Task: estimate the transition-state theory on ωB97M-V//r2SCAN+rVV10 result for the reaction O-H* + GeCl4 → O-GeCl3* + HCl on a-SiO2 with a surface OH coverage of 4.1 per nm² (surface cell area 1.45 nm², p = 10 Pa) (remark: r2SCAN+rVV10 missed its lab check on sticking probabilities; a higher saddle may lie on the way; one patch of a glass that a learned potential made; the adsorbed and transition states count from slightly different forms of the surface; the slab has a lower form).
Answer: Arrhenius activation energy of the reaction from the adsorbed state (250 °C) 1.03 eV and log10 of the rate constant of the reaction from the adsorbed state in s⁻¹ (250 °C) 1.6

Q: What does transition-state theory on rev-vdW-DF2//r2SCAN+rVV10 give for the reaction HfCp2Cl2 → C10H9Cl2Hf* + H* (by C-H scission; HfCp2Cl2 = dichlorobis(cyclopentadienyl)hafnium) at a full inhibitor layer of acetylacetone (enol) (bound by Hacac → C5H7O2* + ½ H2; 2.5 per nm²), less one molecule per cell, on clean Ru(0001) surface (surface cell area 1.57 nm², p = 10 Pa) (remark: not checked against measurements; with estimated vibrations)?
A: The Arrhenius activation energy of the reaction from the adsorbed state (250 °C) is 0.89 eV, the log10 of the rate constant of the reaction from the adsorbed state in s⁻¹ (250 °C) is 4.5, the log10 of the reverse rate constant in s⁻¹ (250 °C) is 10.1 and the log10 of the reaction probability per collision (250 °C) is -4.6.

Task: estimate the transition-state theory on optB88-vdW//r2SCAN+rVV10 result for the reaction W(CO)6 → W(CO)5* + CO on a-Al2O3 with a surface OH coverage of 7.2 per nm² (surface cell area 1.11 nm², p = 10 Pa) (remark: r2SCAN+rVV10 missed its lab check on sticking probabilities; includes a surface proton's move; one patch of a glass that a learned potential made; other bonds change too; the slab has a lower form).
Answer: Arrhenius activation energy of the reaction from the adsorbed state (250 °C) 1.23 eV and log10 of the rate constant of the reaction from the adsorbed state in s⁻¹ (250 °C) 1.0

Task: estimate the transition-state theory on rev-vdW-DF2//r2SCAN+rVV10 result for the reaction AlEt3 → AlEt2* + Et* (AlEt3 = triethylaluminium) at a full inhibitor layer of aniline (bound by aniline → C6H6N* + ½ H2; 2.0 per nm²) on bare W(110) (1.48 nm² cell, gas at 10 Pa) (remark: not checked against measurements; with estimated vibrations).
Answer: Arrhenius activation energy of the reaction from the adsorbed state (250 °C) 0.49 eV, log10 of the rate constant of the reaction from the adsorbed state in s⁻¹ (250 °C) 8.4, log10 of the reverse rate constant in s⁻¹ (250 °C) 2.9 and log10 of the reaction probability per collision (250 °C) 0.0